First-principles data

Task: estimate the r²SCAN result for the (0 1 0) surface plane of brookite titanium dioxide (4.6 Å thick).
Answer: electron affinity χ 4.66 eV
Experimentally, TiO2 (rutile, P42/mnm) has an electron affinity of 3.9 eV (approximate).

Q: What does r²SCAN give for the (0 1 0) surface plane of LaSeO₃F (space group P2₁/m) (7.4 Å thick) (remark: doubtful: the cells may differ in a second way, such as a distortion that only some of them made, so their differences needn't come from the stated change)?
A: The electron affinity χ is 1.96 eV.

Q: What does LDA give for the (100) surface of Zn3SSeTe (space group Imm2) (4.0 Å film)?
A: The electron affinity χ is 3.44 eV.

Q: What does rVV10 give for a two-dimensional (2D) nanosheet of orthorhombic copper germanate (thickness 1 layer) (remark: not the ground state)?
A: The electron affinity χ is 6.11 eV.

Q: What does HSE12 give for the (0 1 0) surface plane of black orthorhombic cesium lead iodide (9.5 Å thick)?
A: The electron affinity χ is 2.55 eV.

Task: estimate the r2SCAN+SOC result for the (110) surface of RbK2P (space group Fm-3m) (16.8 Å film).
Answer: electron affinity χ 1.80 eV

Q: What does PBEsol+D3 give for the (1 0 0) surface plane of KInTe₂ (space group I4/mcm) (17.1 Å thick)?
A: The electron affinity χ is 4.11 eV.

Task: estimate the r2SCAN-L result for the (1 1 0) surface plane of SrGeF₆ (strontium hexafluorogermanate) (space group Fm3̄m) (14.9 Å thick).
Answer: electron affinity χ 2.69 eV

Task: estimate the PBEsol result for the (1 1 0) surface plane of Ag₂CdSiSe₂Te₂ (space group Fmm2) (9.1 Å thick).
Answer: electron affinity χ 4.35 eV

Q: What does r2SCAN+D3(BJ) give for a sheet of ZrS2Br2 (space group P-1) (4 layers)?
A: The electron affinity χ is 4.60 eV.

Q: What does HSE06 give for the (1 0 0) surface plane of MgAl₂GeN₄ (space group I4̄2m) (4.5 Å thick)?
A: The electron affinity χ is 6.09 eV.

Task: estimate the vdW-DF2 result for the (0 0 1) surface plane of Mg₂GeO₄ (magnesium orthogermanate) (space group Fddd) (5.4 Å thick).
Answer: electron affinity χ 4.24 eV

Q: What does BLYP+D3 give for the (11-20) surface of RbTlS (space group P3m1) (8.6 Å film)?
A: The electron affinity χ is 1.20 eV.

Task: estimate the revTPSS result for a neutral platinum-site vacancy in a sheet of SnPt₂O₆ (supercell of 27 atoms) (remark: doubtful).
Answer: electron affinity χ 7.36 eV

Q: What does r2SCAN+D3(BJ)-ATM give for the (1 0 0) surface plane of Cd₂ZnSeTe₂ (space group Cmc2₁) (19.8 Å thick)?
A: The electron affinity χ is 3.89 eV.

Q: What does PBEsol give for a film, in (112̄0) orientation, of CuIrS₂ (slab thickness of about 14 Å, indexed in the ordered cell, Ir atoms nearest the surface replaced with Rh)?
A: The electron affinity χ is 5.13 eV.